Computed values

ReRuB4 (space group P-6m2, No. 187), point defect V_B⁰ (site 1 of 2), 24-atom cell
functional: DFT (r2SCAN)
mean outward relaxation of the nearest neighbours around the defect: -0.049 Å
displacement d_max of the most displaced host atom: 0.049 Å

Pt2SSe2Te (space group P3m1, No. 156), freestanding sheet, 2 layers
functional: PBE+D3(BJ)
avg. NN distance rNN: 2.532 Å
geometric thickness (center to center of the outermost atoms): 17.32 Å
mean spacing of neighbouring layers: 9.706 Å